Simulation summary

With HSE06 ΔSCF on r2SCAN geometries, we obtain for an O atom (neighbours Ga at 1.86 Å (which has 5 O), In at 2.16 Å (6 O), In at 2.22 Å (5 O); 2.62 Å from the defect) at interstitial H (charge -1; as H on metal; nearest metals Zn at 1.6 Å, In at 2.1 Å, Ga at 2.3 Å, Ga at 2.9 Å and Ga at 3.0 Å) in a-InGaZnO$_{4}$ (cooling rate 270 K/ps) (remark: not checked against measurements; a learned potential made the glass; usually not the lowest form at this charge; without the cell's charged background, about 0.2 eV higher per unit of positive charge) an O 1s chemical shift in binding energy, referenced to the average of all O sites in the defect-free film of -0.19 eV.
With PBE0-D3(BJ)/SMD//B3LYP-D4, we obtain for the aqueous cleavage of the B-N bond of B(OH)2-NHB(NH2)2 (a cluster model of boron nitride) by HF2⁻ (microsolvated by 3 extra waters, 1 mol/L etchant, associative route) (remark: this method missed its lab check) a Gibbs free energy of association of the separated reactants into the reactant complex at 25 °C of 25.9 kJ mol⁻¹, a free energy of the B–F bond-forming transition state TS1 relative to the isolated reactants at 25 °C of 63.2 kJ mol⁻¹, a G(first intermediate, adduct) − G(separated reactants) at 25 °C of 37.1 kJ mol⁻¹, a free energy of the second transition state (2 hydrogen transfers) with respect to the isolated reactants at 25 °C of 53.2 kJ mol⁻¹, a free energy of intermediate 2 (an adduct) with respect to the isolated reactants at 25 °C of 11.3 kJ mol⁻¹ and a G(TS3, B-N breaking) − ΣG(isolated reactants) at 25 °C of 30.1 kJ mol⁻¹.
Calculations on the band of the Si-N stretch of NH2 bonded to Si (mixed with the motion of the slab's own bonds; 2 modes per cell) at the reacting site before the step N-MoF5* + NH3 → N-MoF4(NH2)* + HF (earlier: MoF6 binds at N-H and loses F as HF; one surface proton had also moved) on β-Si3N4(0001) with 6.0 NH2 and 6.0 NH per nm² (1.5 nm² cell) with rev-vdW-DF2 (remark: not checked against measurements) yield an absolute IR intensity A per cell (E-field perpendicular to the surface) of 21 km/mol.
Calculations on O-deficient site (V_O) with added N close to the a-HfO$_{2}$/a-In$_{3}$GaZn$_{2}$O$_{8}$ interface (a-HfO$_{2}$ side of interface 1, d = 0.1 Å) with HSE06 (remark: one site in one model) yield a spin-only total magnetic moment of the supercell, charge state +2 of 1 μ_B, a shortest bond length of the N atom, to O, charge state +2 of 1.371 Å, an IAO charge on the nitrogen atom (q = +2) of -0.47 e and a Hirshfeld spin on the main spin-bearing atom, N, q = +2 of 0.61 μ_B.
With LDA on r2SCAN+rVV10 geometries, we obtain for a P4mm BaTiO$_{3}$(001) ferroelectric capacitor with SrO-terminated SrRuO$_{3}$(001) top and bottom electrodes in short circuit (9 cation planes thick, ending in TiO2, cubic perovskite SrRuO3 strained to fit the film, abrupt single-domain model, polarity named as it started) (remark: not checked against measurements; the film is so thin that its interfaces distort its middle; the film lost most of its polarization as it relaxed) an out-of-plane electric field in the film (negative when opposite to the polarization) of -0.5 MV/cm.
Calculations on *Al(CH$_{2}$CHCH$_{2}$)I → *Al(CH$_{2}$CHCH$_{2}$) + *I on the Al/Ni-terminated NiAl(110) facet with optB88-vdW//rev-vdW-DF2 (remark: the same calculation in rev-vdW-DF2 missed its lab check; only an estimate, as no saddle converged) yield an activation energy (E$_{a}$) relative to the adsorbed reactant state of 0.12 eV.
With one-shot HSE06 on r2SCAN+rVV10 orbitals and geometries, we obtain for an isolated slab with 5 metal-atom layers built from bulk ferroelectric Pca21 HfO$_{2}$ in the (111) orientation (polar c axis, coverage of 6 H$_{2}$O per 45 Å² on each face) (remark: this method missed its lab check; some molecules are loosely bound and turn easily; sensitive to the arrangement of H; the k-mesh can miss a band edge) a bulk-referenced ionization potential of the positively polarized surface of 5.67 eV and an ionisation potential from the bulk valence band maximum at the negatively polarised face of 8.71 eV.
With LDA, we obtain for the perovskite modification of SrHfO$_{3}$ (epitaxial (110) film at 0% misfit strain, P$\bar{1}$ symmetry, a$_{pc}$ ≤ b$_{pc}$, single-domain state at 0 K, strain held fixed) (remark: not checked against measurements) an orientationally averaged static dielectric constant of 28.1, an out-of-plane ε(0) of 28.6, a static dielectric constant along a of 29.8, a static κ along the b axis of 27.4 and a c-axis static dielectric constant of 27.0.
With RPBE//rev-vdW-DF2, we obtain for the reaction cyclo[CH(SiI2)CHCHCHCH]* → cyclo[CH(SiI)CHCHCHCH]* + I* on Si-terminated hexagonal MoSi2(10-11) (remark: the surface itself rearranges; no saddle, as the path falls straight to the products) a forward barrier on the proposed reaction coordinate, measured from the adsorbed reactant of 0.48 eV.
With RPBE on r2SCAN geometries, we obtain for an extra In atom in amorphous TiN (relaxed from the largest voids, mean over sites) (remark: the same calculation in r2SCAN missed its lab check; a learned potential made the glass; other atoms move most in some hops; the glass settled further at some sites; single hops understate the barrier to diffusion) an energy barrier of the most facile single hop of 2.54 eV and a saddle-point solution energy of the lowest-barrier hop vs. bulk In of 4.12 eV.
With HSE06 on r2SCAN geometries, we obtain for an O atom (bonded to 1 In and 3 Zn at 1.91 to 2.12 Å) in amorphous In-Zn-O with In:Zn = 1:2 (defect-free, melt-quenched sample 1) (remark: such values missed their lab check; a learned potential made the glass) a C_Q(¹⁷O) of 2.90 MHz.
Calculations on (Ga, Ta) co-doped anatase TiO$_{2}$ (3 Ga_Ti + 3 Ta_Ti in 8 f.u.) (single stress-free SQS cell, P1, axes as in undistorted anatase, a ≤ b) with r2SCAN+rVV10 (remark: this method missed its lab check) yield a frequency of the soft mode polarized along a of 503 1/cm, a soft phonon frequency for polarization along b of 233 1/cm, a soft phonon frequency for polarization along c of 469 1/cm, a fractional soft-mode contribution to ε$_{ion}$ along a of 0.16, a fractional soft-mode contribution to ε$_{ion}$ along b of 0.10 and a soft-mode fraction of the ionic dielectric constant along c of 0.13.
Calculations on an O atom (bonded to 2 In and 2 Zn; to 3 In and 1 Zn without the defect; 2.99 Å from the defect) at an O vacancy holding one H (charge +1; as H on metal; the missing O was bonded to 4 Zn; nearest metals Zn at 2.1 Å, Zn at 2.3 Å, Zn at 2.4 Å, Zn at 2.6 Å and Zn at 3.3 Å) in amorphous In-Ga-Zn-O (In:Ga:Zn = 1:1:4) with HSE06 on r2SCAN geometries (remark: such values missed their lab check; a learned potential made the glass; includes a lasting rearrangement of the glass) yield a C_Q(¹⁷O) of -2.22 MHz.
Calculations on the reaction RuCpEt(CO)2 → Ru(C5H5)(CO)2* + Et* (opening one of the surface's Si-Si bonds; RuCpEt(CO)2 = dicarbonyl(cyclopentadienyl)(ethyl)ruthenium) on Si(100)-(2×1), with one H on each dimer atom (1.18 nm² cell, gas at 10 Pa) with transition-state theory on rev-vdW-DF2//r2SCAN+rVV10 (remark: this method missed its lab check on sticking probabilities; with estimated vibrations) yield a log10 of the rate constant from the adsorbed state in s⁻¹ at 250 °C of -6.4.
Calculations on the gas-phase dissociative ionization e⁻ + AlF2 → AlF + F⁺ + 2 e⁻ with CCSD(T)//ωB97X-D3(BJ) (remark: not checked against measurements) yield a 0 K thermochemical threshold energy of 21.86 eV.
Calculations on the elementary step SiCl$_{3}$F* → SiCl$_{3}$* + F* on the Si-terminated (011) surface of IrSi (axes b < a < c) with optB88-vdW//rev-vdW-DF2 (remark: not checked against measurements) yield a ΔE of reaction with adsorbates at infinite separation of -1.36 eV.
With r2SCAN+rVV10, we obtain for the band of the symmetric Si-C stretch of CH3 bonded to Si (one mode per cell) at the reacting site after the step Ge-H* + SiMe3(NMe2) → Ge-SiMe3* + HNMe2 on dimerized Ge(100) slab (2×1 reconstruction, one terminal H per dimer atom) (supercell cross-section 1.3 nm²) (remark: the product may have lower forms) a harmonic vibrational wavenumber ν̃ of 623 1/cm and a harmonic vibrational frequency upon H-to-D isotopic substitution of 557 1/cm.
Calculations on the reaction [C5H9O2]* + Hf(NMe2)4 → NMe2* + [C5H9O2]Hf(NMe2)3 (Hf(NMe2)4 = tetrakis(dimethylamido)hafnium) at a full inhibitor layer of pivalic acid (bound by tBuCOOH + OH* → C5H9O2* + H2O; 2.8 per nm²), less one molecule per cell, on a-SiO$_{2}$ (4.1 OH/nm²) (1.45 nm² periodic slab, gas held at 10 Pa) with transition-state theory on optB88-vdW//r2SCAN+rVV10 (remark: not checked against measurements; an unconfirmed saddle; one patch of a glass that a learned potential made; the separated products may be too high; the slab has a lower form; with estimated vibrations) yield a log10 of the site-normalized net reaction rate in s⁻¹ at 150 °C, with competing channels neglected of -7.6, a log10 of the site-normalized net reaction rate in s⁻¹ at 250 °C, with competing channels neglected of -7.1 and a log10 of the site-normalized net reaction rate in s⁻¹ at 350 °C, with competing channels neglected of -6.8.
Calculations on Hf$_{3}$Te$_{2}$ (I4/mmm) (relaxed using the r2SCAN functional) with r2SCAN (remark: without dispersion, so weakly bound layers or chains may lie too far apart) yield a product of bulk resistivity and electron mean free path for current along a, with constant mean free path of 19.0 ×10⁻¹⁶ Ω m², a c-axis ρ₀λ figure of merit in the constant-mean-free-path approximation of 278 ×10⁻¹⁶ Ω m² and a ρλ product (constant mean free path, from the direction-averaged conductivity) of 27.6 ×10⁻¹⁶ Ω m².
With ωB97M-V//ωB97X-D3(BJ), we obtain for gaseous SiH2BrI (name: bromoiodosilane) a proportion of Si 3p character in the extra electron's orbital in the optimised anion structure of 38 %, a proportion of I 5p character in the extra electron's orbital in the optimised anion structure of 23 %, a proportion of Si 3s character in the extra electron's orbital in the optimised anion structure of 18 %, a proportion of Br 4p character in the extra electron's orbital in the optimised anion structure of 16 % and a r$_{rms}$ of the extra electron's orbital in the relaxed anion of 2.3 Å.
Calculations on N$_{2}$ on δ-Ni$_{2}$Si(100), Ni-terminated, in the b < a < c axis setting with detailed balance with unit sticking on optB88-vdW//rev-vdW-DF2 (remark: the same calculation in rev-vdW-DF2 missed its lab check on binding energies) yield a log10 k$_{des}$(200 °C) in s⁻¹ of 6.3, a log10 k$_{des}$(300 °C) in s⁻¹ of 7.8 and a log10 k$_{des}$(400 °C) in s⁻¹ of 8.8.
With LAK on r2SCAN geometries, we obtain for a metal with a share of the trapped electrons at interstitial H (charge -1; with two electrons trapped on metals) in amorphous In-Ga-Zn-O (In:Ga:Zn = 2:3:1) (remark: such values missed their lab check; a learned potential made the glass; some sites may ionize in a larger cell; some sites include a lasting rearrangement of the glass; most sites are probably less stable than at charge +1) a mean absolute ⁷¹Ga NQCC (C_Q) across 7 sites where that atom is Ga of 23.6 MHz, a min abs(C_Q) of ⁷¹Ga for 7 sites with Ga as that atom of 14.5 MHz, an absolute ⁷¹Ga C_Q (highest of 7 sites where that metal is Ga) of 39.2 MHz and a 1σ scatter in the magnitude of C_Q(⁷¹Ga) over 7 sites occupied by Ga of 8.6 MHz.
With rev-vdW-DF2//r2SCAN+rVV10, we obtain for the reaction AsH3(g) → AsH2* + H* (dissociative adsorption; AsH2 goes to the In atom and H to the P atom) at the two atoms of one dimer (bare In and bare P) on bare InP (001) slab with a mixed-dimer 2×4 reconstruction (periodic surface cell, 2.77 nm²) (remark: r2SCAN+rVV10 missed its lab check on barriers) an activation energy from the adsorbed state of 0.81 eV, an E$_{TS}$ relative to separated reactants of 0.41 eV and a reverse reaction barrier of 1.32 eV.
With rev-vdW-DF2, we obtain for cyclo[CH2CH2CH2CHCH] adsorbed on Ni(111) (remark: this method missed its lab check) a binding energy to the surface (negative if bound) of -1.13 eV and a formation energy ΔE$_{f}$ with respect to gaseous CH$_{4}$ and H$_{2}$ of 3.68 eV.